Computed values

| crystal | space group | theory | reflection dip wavelength λ_dip [nm] | reflectivity at the bottom of the spectral dip [%] |
|---|---|---|---|---|
| Au3RhSr2Ge4 | P-4m2 | r2SCAN meta-GGA | 420 | 36 |